Simulation summary

MoReSe4, two-dimensional structure by PBEsol (remark: doubtful: it includes the strain energy of another functional's geometry) → heat of formation -0.41 eV/atom
FeCoB2 (Cc) by MACE-MPA-0 (machine-learned potential) → heat of formation -0.37 eV/atom
GaB3N2As2 (Amm2) by PBEsol → density 5.170 g/cm^3, average nearest-neighbor distance 1.808 angstrom, a 3.165 angstrom, b lattice parameter 6.237 angstrom, unit-cell edge length c 9.111 angstrom, ⟨d⟩ from the As site to its 4 NNs 2.084 angstrom
Mg2TiMnO6 (P4/mmm) by PBE+U (remark: not the ground state) → max. atomic spin moment ms 3.035 Bohr magnetons